Calculated properties

Crystal, Functional, Equivalent oxide thickness teq [nm]
threefold-coordinated F in 3 nm HfO₂ on 1.6 nm SiO₂ with a −0.2 V dipole, DFT (PBEsol), 2.28